First-principles data

Q: What does DFT-HSE06 give for interstitial Zr in diamond cubic Si (Fd-3m) (in the lowest form on its migration path) (remark: the same calculation in r2SCAN missed its lab check)?
A: The isotropic elastic dipole in charge state +1 with the Fermi level at the VBM (positive for lattice expansion) is 9.6 eV.

Q: What does DFT-PBEsol give for tungsten on the nickel site (W_{Ni}) in B2 NiAl (Pm3̄m) (remark: not checked against measurements)?
A: The elastic dipole P, with Pij = P δij (positive for expansion of the host) is 9.3 eV.

Q: What does DD-r2SCAN give for Ga on Si's site in 3C-SiC (F-43m) (in its lowest form at each charge) (remark: not checked against measurements)?
A: The isotropic elastic dipole in charge state -1 with the Fermi level at the VBM (positive for lattice expansion) is 6.6 eV.

Task: estimate the DFT-HSE06 result for an interstitial chromium atom (Crᵢ) in zinc-blende Si₀.₅Ge₀.₅ (F4̄3m) (chemically ordered alloy, most stable configuration at every charge state) (remark: not checked against measurements).
Answer: isotropic elastic dipole in charge state +1 with the Fermi level at the VBM (positive for lattice expansion) 6.1 eV